DFT results

Crystal; Symmetry; System; Method; Remark; Energy of substitution [eV]
delafossite copper aluminum dioxide; R3̄m; point defect Hg_{Al}, 1 in 7; PET-OMat-S (machine-learned potential); -; 8.48
Cu₂ZnSnS₄ (copper zinc tin sulphide); I4̄; point defect Ca_{Zn}, 1 in 4; HSE06; doubtful: it includes the strain energy of another functional's geometry; -1.72
La₂Rh₄NiAs₃; C222; point defect Pb_{As} (4-fold site), 1 in 9; PBEsol; doubtful: it relaxed to a cell whose proportions differ from the given one's by over 8%; 1.95
SrCu3O4; Pm-3n; Ga substituting for Cu, 1 in 12; PBEsol; -; -1.74
Ga₇BAs₄Sb₄; Amm2; point defect In_{Ga} (site 3 of 5), 1 in 14; r2SCAN+rVV10; doubtful: it includes the strain energy of another functional's geometry; 0.29
B20 NiSi; P213; Ge substituting for Si, 1 in 16; optB88-vdW; doubtful: it includes the strain energy of another functional's geometry; 0.48
BaLaTe₂; R3m; point defect Eu_{Ba}, 1 in 7; r2SCAN; doubtful: it includes the strain energy of another functional's geometry; 0.42
Y₂Sc₂GaN₅; R3m; point defect Mn_{Sc} (site 2 of 2), 1 in 6; r2SCAN+rVV10; doubtful: it includes the strain energy of another functional's geometry; 3.98
Pd3In7; Im-3m; Na substituting for In (7-fold site), 1 in 28; HSE06; -; 0.77
CdHgTe2; P3m1; Cu substituting for Cd (site 3 of 3), 1 in 9; r2SCAN; -; 1.32
B-divanadium pentoxide; C2/c; point defect Re_{V}, 1 in 8; SCAN+rVV10; doubtful: it includes the strain energy of another functional's geometry; 3.35
ScNiAl₄; P2₁/m; point defect Hg_{Al} (4-fold site), 1 in 16; PBEsol; -; 0.88
AgCu₂PS₄; Pmn2₁; point defect Se_{S} (site 1 of 3), 1 in 16; r2SCAN+D3(BJ)-ATM; -; 0.48
La₄Ir₃Ga; Pmm2; point defect Pt_{Ir} (site 2 of 3), 1 in 12; MACE-MPA-0 (machine-learned potential); -; -0.95
TaNb₂WS₈; Pmm2; point defect Sb_{S} (next to 1 Nb and 2 Ta), 1 in 16; rev-vdW-DF2; doubtful: it includes the strain energy of another functional's geometry; 2.48
Mg₂Sc₃MnS₈; R3̄m; point defect Bi_{Mg}, 1 in 4; r2SCAN+rVV10; -; 2.85
BaPd6Si4; P-6m2; Ga substituting for Si (8-fold site), 1 in 12; BEEF-vdW; -; -0.21
Ag₂ZnSnS₄ (AZTS); I4̄2m; point defect Pt_{Ag}, 1 in 8; r2SCAN+rVV10; doubtful: it includes the strain energy of another functional's geometry; 1.47
Zr₃GaN₂; P6₃/mmc; point defect Al_{Ga}, 1 in 6; MACE-MPA-0 (machine-learned potential); -; 0.34
Pd₂Ge; P31m; point defect Ni_{Ge} (site 1 of 2), 1 in 9; r2SCAN+rVV10; -; 2.43
Li₄SrAs₂; R3̄m; point defect Si_{As}, 1 in 14; optB88-vdW; doubtful: it includes the strain energy of another functional's geometry; 2.64
Mg₄La₅Ag; P4/mmm; point defect In_{Ag}, 1 in 4; r2SCAN; -; -0.68
Ti₁₀Ga₃As₃; P6̄2m; vanadium at the Ti position (next to 2 As, 3 Ga and 10 Ti), 1 in 20; SevenNet-l3i5 (machine-learned potential); -; 0.70
Ac₂FeN₃; Immm; point defect P_{N} (next to 2 Fe), 1 in 18; HSE06; doubtful: it includes the strain energy of another functional's geometry; 1.06